LAK on r²SCAN geometries predicts that the 3C polytype of SiC (F-43m) in which gallium substitutes for 0.926% of the silicon atoms (4.5×10²⁰ dopants per cm³) (neutral dopants arranged periodically, fixed undoped r2SCAN cell, without spin-orbit interaction) (remark: not checked against measurements; the mass is rough, as the band is strongly mixed) has a ratio of doped to pristine band group velocity at the Fermi level, with supercell folding corrected for of 0.89.
HSE06 on r²SCAN geometries predicts that R3m-phase InGaZnO4 doped on the In site at Tl/(Tl + In) = 11.1 at.% (1.4×10²¹ Tl atoms/cm³) (crystalline, separate Ga and Zn layers, periodic dopants (q = 0), undoped r2SCAN cell, w/o SOC) (remark: not checked against measurements) has a conduction band velocity normalized to the undoped band's at the level one electron per dopant would reach (corrected for the dopant array's band folding) of 0.94, a Bloch spectral weight of the unfolded CB where EF would lie if each dopant donated one electron of 85 %, a fraction of conduction-band weight on thallium at the level one electron per dopant would fill to of 16 % and a CB weight on replaced host atom (undoped, at EF for n = N_dopant) of 2.9 %.
LAK on r²SCAN geometries gives R3m-phase InGaZnO4 doped on the Zn site at Si/(Si + Zn) = 25 at.% (3.1×10²¹ Si atoms/cm³) (crystalline, separate Ga and Zn layers, periodic dopants (q = 0), undoped r2SCAN cell, w/o SOC) (remark: not checked against measurements) a ratio of doped to pristine band group velocity at the Fermi level, with supercell folding corrected for of 0.91, a spectral weight retained by the unfolded band at EF of 79 %, a Si character of the band at the Fermi surface of 1.5 % and a projection of the pristine host band onto the atom the dopant replaces, at the Fermi surface of 2.0 %.
TASK on r²SCAN geometries predicts that SnO2 (P42/mnm) with Zr on 3.12% of the Sn sites (8.6×10²⁰ cm⁻³) (periodic array of neutral dopants, at the undoped r2SCAN lattice, no spin-orbit coupling) (remark: not checked against measurements) has a conduction band velocity normalized to the undoped band's at the level one electron per dopant would reach (corrected for the dopant array's band folding) of 0.98, a Bloch spectral weight of the unfolded CB where EF would lie if each dopant donated one electron of 96 %, a fraction of conduction-band weight on zirconium at the level one electron per dopant would fill to of 0.3 % and a CB weight on replaced host atom (undoped, at EF for n = N_dopant) of 1.7 %.
LAK on r²SCAN geometries gives heavily B-doped 4H-SiC (P6_3mc) with 6.25% substitution on the Si sublattice (3.0×10²¹ cm⁻³) (periodic supercell, dopant charge state q = 0, h site next to 4 C, undoped r2SCAN cell parameters, site point group 3m, SOC not included) (remark: not checked against measurements; another form is close in energy, and other methods may prefer it) a ratio of doped to pristine band group velocity at the Fermi level, with supercell folding corrected for of 0.98, a spectral weight retained by the unfolded band at EF of 81 %, a B character of the band at the Fermi surface of 4.3 % and a projection of the pristine host band onto the atom the dopant replaces, at the Fermi surface of 1.8 %.
LAK on r²SCAN geometries predicts that the 3C polytype of SiC (F-43m) with bismuth substituting for 3.7% of the silicon at a dopant density of 1.8×10²¹ cm⁻³ (neutral dopants arranged periodically, fixed undoped r2SCAN cell, without spin-orbit interaction) (remark: not checked against measurements) has a ratio of doped to pristine band group velocity at the Fermi level, with supercell folding corrected for of 0.97, a spectral weight retained by the unfolded band at EF of 95 %, a Bi character of the band at the Fermi surface of 6.4 % and a projection of the pristine host band onto the atom the dopant replaces, at the Fermi surface of 2.6 %.
r2SCAN gives Ge (Fd-3m) with P on 0.781% of the Ge sites (3.4×10²⁰ cm⁻³) (periodic array of neutral dopants, at the undoped r2SCAN lattice, no spin-orbit coupling, conduction band edge taken at L) (remark: not checked against measurements) a ratio of doped to pristine band group velocity at the Fermi level, with supercell folding corrected for of 0.98, a spectral weight retained by the unfolded band at EF of 95 %, a P character of the band at the Fermi surface of 5.1 % and a projection of the pristine host band onto the atom the dopant replaces, at the Fermi surface of 0.8 %.
LAK on r²SCAN geometries gives R3m-phase InGaZnO4 doped on the Ga site at Ti/(Ti + Ga) = 25 at.% (3.1×10²¹ Ti atoms/cm³) (crystalline, separate Ga and Zn layers, periodic dopants (q = 0), undoped r2SCAN cell, w/o SOC) (remark: not checked against measurements; dopant states pin the Fermi level, so the carrier count is an estimate) a band velocity relative to the undoped band's (corrected for the array's band folding, conduction band, at the level that 0.5 electrons per dopant would reach) of 0.88, a spectral weight kept by the unfolded band (conduction band, at the level that 0.5 electrons per dopant would reach) of 82 %, a share of the band on Ti (conduction band, at the level that 0.5 electrons per dopant would reach) of 11 % and a share of the band on the replaced atom before doping (conduction band, at the level that 0.5 electrons per dopant would reach) of 4.6 %.
r2SCAN gives In-site-doped In2O3 (Ia-3) with [Sn]/([Sn] + [In]) = 1.56% (4.8×10²⁰ cm⁻³) (charge-neutral periodic doping, site bonded to 6 oxygen atoms, cell fixed to the undoped r2SCAN lattice, dopant site symmetry -3, no spin-orbit interaction) (remark: not checked against measurements; another form is close in energy, and other methods may prefer it) a ratio of doped to pristine band group velocity at the Fermi level, with supercell folding corrected for of 1, a spectral weight retained by the unfolded band at EF of 99 %, a Sn character of the band at the Fermi surface of 1.3 % and a projection of the pristine host band onto the atom the dopant replaces, at the Fermi surface of 0.9 %.
r2SCAN gives Si3Ge:Sn (P-4m2, [Sn] = 1.9×10²⁰ cm⁻³, 1.56% of Ge sites) (chemically ordered alloy, periodic neutral impurities, r2SCAN lattice of the undoped host, spin-orbit coupling neglected) (remark: not checked against measurements) a conduction band velocity normalized to the undoped band's at the level one electron per dopant would reach (corrected for the dopant array's band folding) of 1, a Bloch spectral weight of the unfolded CB where EF would lie if each dopant donated one electron of 100 %, a fraction of conduction-band weight on tin at the level one electron per dopant would fill to of 0.7 % and a CB weight on replaced host atom (undoped, at EF for n = N_dopant) of 0.6 %.
r2SCAN predicts that heavily Al-doped 4H-SiC (P6_3mc) with 2.08% substitution on the C sublattice (1.0×10²¹ cm⁻³) (periodic supercell, dopant charge state q = 0, h site next to 4 Si, undoped r2SCAN cell parameters, site point group 3m, SOC not included) (remark: not checked against measurements; another form is close in energy, and other methods may prefer it) has a band velocity relative to the undoped band's (corrected for the array's band folding, valence band, at the level that one hole per dopant would reach) of 0.79, a Bloch character retained by the unfolded valence band at the energy to which one hole per dopant would empty it of 75 %, a share of the band on Al (valence band, at the level that one hole per dopant would reach) of 0.6 % and a share of the band on the replaced atom before doping (valence band, at the level that one hole per dopant would reach) of 1.6 %.
LAK on r²SCAN geometries gives SiGe:In (F-43m, N_In = 8.7×10²⁰ cm⁻³, 3.7% of Ge sites) (chemically ordered alloy, periodic neutral impurities, r2SCAN lattice of the undoped host, spin-orbit coupling neglected) (remark: not checked against measurements) a ratio of doped to pristine band group velocity at the Fermi level, with supercell folding corrected for of 0.97, a spectral weight retained by the unfolded band at EF of 76 %, an In character of the band at the Fermi surface of 10 % and a projection of the pristine host band onto the atom the dopant replaces, at the Fermi surface of 2.2 %.
r2SCAN predicts that silicon (space group Fd-3m) with a substitutional tellurium concentration of 1.5×10²¹ atoms/cm³ (3.12 at.%) (neutral dopants arranged periodically, fixed undoped r2SCAN cell, without spin-orbit interaction) (remark: not checked against measurements; the mass is rough, as the band is strongly mixed) has a ratio of doped to pristine band group velocity at the Fermi level, with supercell folding corrected for of 0.97.
LAK on r²SCAN geometries predicts that SiGe (space group F-43m) doped with Bi to 1.5×10²¹ cm⁻³ (6.25% substitution of Ge) (chemically ordered alloy, periodic neutral impurities, r2SCAN lattice of the undoped host, spin-orbit coupling neglected) (remark: not checked against measurements) has a ratio of doped to pristine band group velocity at the Fermi level, with supercell folding corrected for of 1.01, a spectral weight retained by the unfolded band at EF of 78 %, a Bi character of the band at the Fermi surface of 11 % and a projection of the pristine host band onto the atom the dopant replaces, at the Fermi surface of 3.3 %.
TASK on r²SCAN geometries gives SiGe (F-43m) with Pb on 6.25% of the Si sites (1.5×10²¹ cm⁻³) (ordered alloy, periodic array of neutral dopants, at the undoped r2SCAN lattice, no spin-orbit coupling) (remark: not checked against measurements) a conduction band velocity normalized to the undoped band's at the level one electron per dopant would reach (corrected for the dopant array's band folding) of 1.01, a Bloch spectral weight of the unfolded CB where EF would lie if each dopant donated one electron of 92 %, a fraction of conduction-band weight on lead at the level one electron per dopant would fill to of 5.0 % and a CB weight on replaced host atom (undoped, at EF for n = N_dopant) of 3.0 %.
HSE06 on r²SCAN geometries predicts that bulk Ge (Fd-3m) containing Al_Ge defects at a site fraction of 1.85% (8.1×10²⁰ cm⁻³) (neutral dopants on a regular lattice, r2SCAN cell of the dopant-free crystal, SOC off, L valley used for the CBM) (remark: not checked against measurements) has a ratio of doped to pristine band group velocity at the Fermi level, with supercell folding corrected for of 1, a spectral weight retained by the unfolded band at EF of 96 %, an Al character of the band at the Fermi surface of 2.0 % and a projection of the pristine host band onto the atom the dopant replaces, at the Fermi surface of 1.9 %.